Calculated properties

Within a calculation of effective masses (r2SCAN on HSE06's structure, without spin-orbit coupling), NaGaO<sub>2</sub> (No. 166) is found to have an averaged hole mass from the r2SCAN meta-GGA of 1.60 m_0, an electron density-of-states effective mass of 0.33 m_0, an electron effective mass in the lightest direction of 0.31 m_0, a largest principal value of the conduction-band effective mass tensor of 0.39 m_0, a CB to CB+1 separation ΔE at the CBM k-point of 3.92 eV and a density of states effective mass of holes m<sub>dh</sub> of 12.69 m_0.